## ZrSe2, sheet
DFT (PBE) results
hole conductivity effective mass (directional harmonic mean): 0.178 m_0

## GaSBr, 2D slab, strained +0.5% along both in-plane axes
DFT (PBEsol) results
hole conductivity effective mass (directional harmonic mean): 0.437 m_0
strain energy: 0.310 meV/atom
average in-plane stress σ_2D (+ tensile, − compressive): 0.468 N/m

## SnCl4 (tin tetrachloride) (P2/c), +2.4% equibiaxial strain in (001), other strain components zero
r2SCAN+D3(BJ) results
remark: doubtful
hole conductivity effective mass (directional harmonic mean): 2.455 m_0

## InSc3AlN5 (Cm)
DFT (PBEsol) results
hole conductivity effective mass (directional harmonic mean): 0.581 m_0

## ordered Ca0.5Sr0.5TiO3 (Amm2), biaxial ε_∥ = -1%, (001) plane
r2SCAN+D3(BJ)-ATM results
hole conductivity effective mass (directional harmonic mean): 1.228 m_0
strain energy: 2.837 meV/atom
average of the two in-plane principal stresses (tension taken as positive): -3.940 GPa

## ScNaF4 (R-3m), +1.6% uniaxial strain along [0001]
GLLB-SC results
remark: doubtful
hole conductivity effective mass (directional harmonic mean): 2.872 m_0

## Si2GeO6 (C2), +2.4% equibiaxial strain in (001), other strain components zero
DFT (PBEsol) results
remark: doubtful
hole conductivity effective mass (directional harmonic mean): 3.188 m_0

## YSi2NbO8 (I-4)
DFT (PBE) results
hole conductivity effective mass (directional harmonic mean): 1.515 m_0

## Hf2GeO6 (Immm)
DFT (PBEsol) results
remark: doubtful
hole conductivity effective mass (directional harmonic mean): 1.009 m_0

## YSc2AlN4 (I-4m2), +0.75% biaxial strain in the (001) plane
DFT (PBEsol) results
remark: doubtful: the gap is so narrow that the bands may be inverted
hole conductivity effective mass (directional harmonic mean): 0.376 m_0

## ordered Mg0.5Cd0.5SnO2 (Pm)
DFT (PBE) results
hole conductivity effective mass (directional harmonic mean): 1.144 m_0

## La3Si2N3O4 (Immm), biaxial ε_∥ = +1.5%, (001) plane
revTPSS results
hole conductivity effective mass (directional harmonic mean): 0.941 m_0